Simulation summary

Q: What does SevenNet-l3i5 (machine-learned potential) give for the (11-20) ordered Ga₀.₈Al₀.₂P₀.₈As₀.₂ surface (#160) (3.9 Å film)?
A: The surface energy is 0.58 J/m^2.